First-principles data

Within r2SCAN meta-GGA, a (100)-oriented surface of CaRhIn in Pnma, #62 is found to have a work function φ of 2.76 eV.

A (100)-oriented surface of TlTeF$_5$ in Pnma, #62 was studied in r2SCAN+rVV10, where its surface energy γ equals 0.19 J/m^2.

Within r2SCAN meta-GGA, Pt$_2$Cu in P$\bar{3}$m1, #164 is found to have a bulk elastic modulus of 236 GPa.

A (110)-oriented surface of Pt$_4$Au$_5$ in I4/mmm, #139 was studied in r2SCAN meta-GGA, where its work function φ equals 5.46 eV.